| crystal | symmetry | theory | result |
|---|---|---|---|
| HfPdAl2 | P4/mmm | r²SCAN | mean Bader basin volume (Hf) 17.8 Å³; mean Bader basin volume (Pd) 22.9 Å³; mean Bader basin volume (Al) 12.2 Å³ |
| niobium disulfide | Cmcm | HSE | sizes of the largest moments within atomic spheres (Nb) 0.49 μB |
| Ta14WIr | Cmmm | r²SCAN | volume 17.5 Å³/atom |
| yttrium chromate(V) | I4_122 | r²SCAN+U | electron mass (in the ab plane) 7.0 m_e; electron mass (along c) 2.3 m_e |